r2SCAN+rVV10 predicts that the etch step (*Si)2(*SiH)SiF + HF(g) + NH3(g) → (*Si)2SiF2 + *SiH2 + NH3(g) (HF breaking the Si-Si dimer bond, with NH3 as the proton's relay) on Si(100)-(2×1):H with one H on each dimer atom (1.18 nm² surface cell) has a zero-point correction to the co-adsorption energy of both molecules before reaction of 0.16 eV and a zero-point correction to the reaction energy (from the separated reactants to the separated products) of 0.03 eV. r2SCAN+rVV10 gives the etch step *AlF + *N + HF(g) + HF(g) → *AlF-F + *N-H + HF(g) (HF splitting its H-F bond over AlF and N, with a second HF as the proton's relay) on F/H-terminated AlN(101̄0) (one F per surface Al, one H per surface N) (0.93 nm² surface cell) a zero-point correction to the co-adsorption energy of both molecules before reaction of 0.15 eV and a zero-point correction to the reaction energy (from the separated reactants to the separated products) of 0.11 eV.